Simulation summary

AlIn4ScN6 in C2, neutral missing nitrogen atom (v_N) (next to 3 In and 1 Sc), 36-atom supercell, elemental reference states by MS1 (remark: doubtful: it includes the strain energy of another functional's geometry) → ΔE_f 1.72 eV
Pb5S2SeTe2 in C2/m, neutral missing tellurium atom (v_Te), 30-atom supercell, elemental reference states by PET-OMAD-S (machine-learned potential) → ΔE_f 1.88 eV
MgY2GeO6 in R-3, neutral Mg vacancy, 40-atom cell, from the pure elements by SOGGA → ΔE_f 8.52 eV
MoWS3Te in R3m, neutral missing tellurium atom (v_Te), 54-atom supercell, elemental reference states by SCAN+rVV10 (remark: doubtful: it includes the strain energy of another functional's geometry) → ΔE_f 1.27 eV
Hf5Nb3CN7 in Pm, neutral C interstitial, 32-atom cell, from the pure elements by PBEsol → ΔE_f 5.00 eV
Ti2ScLiO6 in Pmc2_1, neutral missing oxygen atom (v_O) (next to 1 Li and 2 Ti), 40-atom supercell, elemental reference states by MACE-MPA-0 (machine-learned potential) → ΔE_f 5.18 eV
Al12WNb2Ti in Cmm2, neutral missing aluminum atom (v_Al) (next to 8 Al, 3 Nb and 1 W), 48-atom supercell, elemental reference states by HSE06 (remark: doubtful: it includes the strain energy of another functional's geometry) → ΔE_f 2.10 eV
Al9Fe2Ba in P6/mmm, neutral boron interstitial defect (B_i), 24-atom supercell, elemental reference states by MACE-MPA-0 (machine-learned potential) → ΔE_f 1.56 eV
Sn2Ag2Mg2Sr in R-3m, neutral magnesium antisite on the strontium site (Mg_Sr), 28-atom supercell, elemental reference states by optB88-vdW (remark: doubtful: it includes the strain energy of another functional's geometry) → ΔE_f 2.12 eV
RuPdSrGe2 in I-4m2, neutral missing ruthenium atom (v_Ru), 25-atom supercell, elemental reference states by r2SCAN-L (remark: doubtful: it includes the strain energy of another functional's geometry) → ΔE_f 0.94 eV
NiCr4InSe8 in F-43m, neutral indium interstitial (In_i), 28-atom supercell, elemental reference states by PBEsol (remark: doubtful) → ΔE_f 1.20 eV
Ir5Ta in Cmmm, neutral iridium antisite on the tantalum site (Ir_Ta), 36-atom supercell, Ta-rich conditions by PET-MAD-S 1.6 (machine-learned potential) → ΔE_f 3.59 eV
Fe4Pt4Ni5 in P-1, neutral Pt-on-Fe antisite, 26-atom cell, from the pure elements by MACE-MPA-0 (machine-learned potential) → ΔE_f 0.19 eV
Ba2Ta5O9 in P4/mmm, neutral Ta vacancy (6-fold site), 32-atom cell, from the pure elements by PBEsol → ΔE_f 4.83 eV
FeTa in Pm-3m, neutral iron antisite on the tantalum site (Fe_Ta), 32-atom supercell, Ta-rich conditions by SOGGA (remark: doubtful: it includes the strain energy of another functional's geometry) → ΔE_f 1.22 eV
V2Nb in Fd-3m, neutral hydrogen interstitial defect (H_i), 24-atom supercell, Nb-rich conditions by r2SCAN+SOC → ΔE_f -0.74 eV
MgK2Cl2I2 in I4/mmm, neutral missing potassium atom (v_K), 35-atom supercell, elemental reference states by PBEsol → ΔE_f 4.35 eV
V2CoAl in I4/mmm, neutral V vacancy (next to 4 Al, 2 Co and 8 V), 32-atom cell, from the pure elements by LDA (remark: doubtful: it includes the strain energy of another functional's geometry) → ΔE_f 2.78 eV
Au3Al2 in R-3m, neutral Au interstitial, 35-atom cell, Au-rich by r2SCAN+SOC (remark: doubtful: it includes the strain energy of another functional's geometry) → ΔE_f 1.19 eV
MnV2Br6 in C2/m, neutral missing bromine atom (Va_Br) (next to 3 V), 27-atom supercell, elemental reference states by SevenNet-0 (machine-learned potential) (remark: not the ground state; doubtful: it includes the strain energy of another functional's geometry) → ΔE_f 2.69 eV
AgPdZr4 in P4/mmm, neutral missing palladium atom (v_Pd), 24-atom supercell, elemental reference states by MACE-MPA-0 (machine-learned potential) → ΔE_f 2.15 eV
AlBaSiF in P4/nmm, neutral missing fluorine atom (v_F), 32-atom supercell, elemental reference states by PBEsol → ΔE_f 5.14 eV
In3Al3P2Sb4 in P1, neutral P-on-Al antisite (site 1 of 3), 24-atom cell, from the pure elements by WC (remark: doubtful: it includes the strain energy of another functional's geometry) → ΔE_f 1.87 eV
Al5Ni2Ti in I4/mmm, neutral helium interstitial defect (He_i), 32-atom supercell, elemental reference states by PET-OMAD-S (machine-learned potential) → ΔE_f 4.48 eV
Ca2Cu3ZnGe4 in P-4m2, neutral Ge-on-Cu antisite (5-fold site), 30-atom cell, from the pure elements by r²SCAN → ΔE_f 0.59 eV
Hf2Ge in P-62m, neutral missing hafnium atom (v_Hf) (11-fold site), 27-atom supercell, Ge-rich conditions by r²SCAN → ΔE_f 2.64 eV
Sn4CuAu2Co in P3m1, neutral copper antisite on the gold site (Cu_Au) (next to 1 Au, 1 Cu and 6 Sn), 32-atom supercell, elemental reference states by LDA (remark: doubtful: it includes the strain energy of another functional's geometry) → ΔE_f 0.60 eV
WTiSn2S8 in C2/m, neutral S-on-Sn antisite, 24-atom cell, from the pure elements by HSE06 (remark: doubtful: it includes the strain energy of another functional's geometry) → ΔE_f 2.82 eV
Ag3Pt2La in P6/mmm, neutral silver antisite on the platinum site (Ag_Pt), 36-atom supercell, elemental reference states by PBEsol → ΔE_f 0.48 eV
natisite-type TiNa2GeO5, neutral hydrogen interstitial defect (H_i), 36-atom supercell, elemental reference states by r²SCAN → ΔE_f 1.96 eV
In4AgSbSe8 in R3m, neutral antimony antisite on the indium site (Sb_In) (4-fold site), 28-atom supercell, elemental reference states by PBEsol → ΔE_f 1.11 eV
SnCd2GeAs4 in I-4, neutral missing cadmium atom (v_Cd) (site 1 of 2), 32-atom supercell, elemental reference states by HSE06 (remark: doubtful: it includes the strain energy of another functional's geometry) → ΔE_f 2.88 eV